At the r2SCAN meta-GGA level, PbAs (space group Fm-3m) shows a mass per unit volume of 8.91 g cm⁻³, a formation energy with respect to competing phases of 107 meV/atom, an E_coh of 2.83 eV atom⁻¹ and a DOS at the Fermi level of 0.38 per eV per atom.

According to DFT (PBEsol), Ti2H5 (space group R-3m) has a mass per unit volume of 3.92 g cm⁻³ and a DOS at the Fermi level of 0.38 per eV per atom.

According to r²SCAN+rVV10, PbSnW2O8 (space group P1) has a mass per unit volume of 7.72 g cm⁻³, a formation energy with respect to competing phases of 41 meV/atom and an E_coh of 5.89 eV atom⁻¹.

At the r²SCAN+rVV10 level, LiBeBr3 (space group P4_2/mnm) shows a mass per unit volume of 3.30 g cm⁻³, a formation energy with respect to competing phases of 16 meV/atom and an E_coh of 3.36 eV atom⁻¹.

At the r2SCAN meta-GGA level, KMgBO3 (space group P213) shows a mass per unit volume of 2.57 g cm⁻³, a formation energy with respect to competing phases of 1 meV/atom and an E_coh of 5.51 eV atom⁻¹. When it is measured, the density is 2.543 g/cm³ (powder, X-ray density, X-ray diffraction).

According to DFT (PBEsol), Li2Sb (space group Pmmn) has a mass per unit volume of 3.95 g cm⁻³ and a DOS at the Fermi level of 0.14 per eV per atom. As measured, Li2Sb (Mg2Ga type, P-62c) has a density of 3.79 g/cm³ (directly measured density).

According to r²SCAN+rVV10, SiPCl (space group Pmn2_1) has a mass per unit volume of 2.31 g cm⁻³, a formation energy with respect to competing phases of 19 meV/atom and an E_coh of 3.93 eV atom⁻¹.

At the r2SCAN meta-GGA level, WFeP2 (space group P6_3/mmc) (no spin) shows a mass per unit volume of 9.59 g cm⁻³, an E_coh of 5.21 eV atom⁻¹ and a DOS at the Fermi level of 0.549 per eV per atom.

According to r2SCAN meta-GGA, Ra10V6O25 (space group P-6) has a mass per unit volume of 6.14 g cm⁻³, a formation energy with respect to competing phases of 25 meV/atom and an E_coh of 5.80 eV atom⁻¹.

At the DFT (PBEsol) level, AcCuBi2 (space group P4/nmm) shows a mass per unit volume of 10.68 g cm⁻³ and a DOS at the Fermi level of 0.31 per eV per atom.

At the r²SCAN+rVV10 level, LuScH2Cl2 (space group R3m) shows a mass per unit volume of 5.04 g cm⁻³, a formation energy with respect to competing phases of 5 meV/atom, an E_coh of 4.29 eV atom⁻¹ and a DOS at the Fermi level of 0.17 per eV per atom.

According to r2SCAN meta-GGA, BiPO4 (space group I4_1/amd) has a mass per unit volume of 6.43 g cm⁻³, a formation energy with respect to competing phases of 31 meV/atom and an E_coh of 4.90 eV atom⁻¹. In the lab, BiPO4 (P21/m) shows a density of 6.323 g/cm³.

At the r²SCAN+rVV10 level, BaCaSn (space group P4/nmm) shows a mass per unit volume of 4.28 g cm⁻³ and an E_coh of 3.46 eV atom⁻¹.

At the r²SCAN+rVV10 level, In2O2IBr (space group Pmm2) shows a mass per unit volume of 5.71 g cm⁻³, a formation energy with respect to competing phases of 22 meV/atom and an E_coh of 3.72 eV atom⁻¹.

At the r2SCAN meta-GGA level, K3WO3(PO4) (space group C2/m) shows a mass per unit volume of 3.97 g cm⁻³, a formation energy with respect to competing phases of -11 meV/atom and an E_coh of 5.25 eV atom⁻¹.

According to r2SCAN meta-GGA, La2EuAl2O7 (space group I4/mmm) has a mass per unit volume of 6.87 g cm⁻³, a formation energy with respect to competing phases of 24 meV/atom, an E_coh of 6.59 eV atom⁻¹ and a DOS at the Fermi level of 0.34 per eV per atom.

At the r²SCAN+rVV10 level, Na2TeI2Cl4 (space group Pnnm) shows a mass per unit volume of 3.31 g cm⁻³, a formation energy with respect to competing phases of 98 meV/atom and an E_coh of 2.55 eV atom⁻¹.

According to r2SCAN meta-GGA, CaYO(BO3) (space group Pnma) has a mass per unit volume of 3.77 g cm⁻³, a formation energy with respect to competing phases of -8 meV/atom and an E_coh of 6.78 eV atom⁻¹.

At the r²SCAN+rVV10 level, CuSe2Br (space group P21/c) shows a mass per unit volume of 5.00 g cm⁻³, a formation energy with respect to competing phases of -23 meV/atom and an E_coh of 2.99 eV atom⁻¹.

At the r2SCAN meta-GGA level, SrZr3N4 (space group R-3m) shows a mass per unit volume of 6.55 g cm⁻³, an E_coh of 6.51 eV atom⁻¹ and a DOS at the Fermi level of 0.21 per eV per atom.

At the r2SCAN meta-GGA level, AgAlSeS (space group P3m1) shows a mass per unit volume of 5.14 g cm⁻³, a formation energy with respect to competing phases of 89 meV/atom and an E_coh of 3.72 eV atom⁻¹.

At the r2SCAN meta-GGA level, ZnPoF6 (space group R-3) shows a mass per unit volume of 5.44 g cm⁻³ and an E_coh of 3.52 eV atom⁻¹.

At the r2SCAN meta-GGA level, K2Zn6O7 (space group C2/m) shows a mass per unit volume of 4.60 g cm⁻³, a formation energy with respect to competing phases of 67 meV/atom and an E_coh of 3.57 eV atom⁻¹.

According to r²SCAN+rVV10, TlAu3Se2 (space group P-3m1) has a mass per unit volume of 10.10 g cm⁻³, a formation energy with respect to competing phases of 103 meV/atom and an E_coh of 3.31 eV atom⁻¹.

At the r²SCAN+rVV10 level, ordered Ba0.5Sr0.5TiO3 (space group Pmm2) shows a mass per unit volume of 5.62 g cm⁻³, a formation energy with respect to competing phases of 6 meV/atom and an E_coh of 6.61 eV atom⁻¹.

According to r2SCAN meta-GGA, Ca2RhAg (space group Fm-3m) has a mass per unit volume of 5.51 g cm⁻³, an E_coh of 3.42 eV atom⁻¹ and a DOS at the Fermi level of 0.307 per eV per atom.

According to r2SCAN meta-GGA, ZrSi2 (space group Cmcm) has a mass per unit volume of 4.87 g cm⁻³, a formation energy with respect to competing phases of -4 meV/atom, an E_coh of 5.67 eV atom⁻¹ and a DOS at the Fermi level of 0.21 per eV per atom. In the lab, it shows a density of 4880 kg/m³ (orthorhombic).

According to r2SCAN meta-GGA, tetragonal PbSnF4 has a mass per unit volume of 6.84 g cm⁻³, a formation energy with respect to competing phases of 4 meV/atom and an E_coh of 4.09 eV atom⁻¹. As measured, it has a density of 6.57 g/cm³ (tetragonal, X-ray density).

According to r²SCAN+U, Na2BeFeF6 (space group Immm) has a mass per unit volume of 3.46 g cm⁻³ and a formation energy with respect to competing phases of 149 meV/atom.

At the r2SCAN meta-GGA level, Sc2IrAu (space group Fm-3m) shows a mass per unit volume of 11.09 g cm⁻³, a formation energy with respect to competing phases of 60 meV/atom, an E_coh of 5.58 eV atom⁻¹ and a DOS at the Fermi level of 0.54 per eV per atom.

At the r²SCAN+rVV10 level, K3AuPo2 (space group R-3c) shows a mass per unit volume of 4.77 g cm⁻³, a formation energy with respect to competing phases of 14 meV/atom and an E_coh of 2.74 eV atom⁻¹.

At the r²SCAN+rVV10 level, KHCl2 (space group R-3m) shows a mass per unit volume of 1.54 g cm⁻³, a formation energy with respect to competing phases of 55 meV/atom and an E_coh of 2.91 eV atom⁻¹.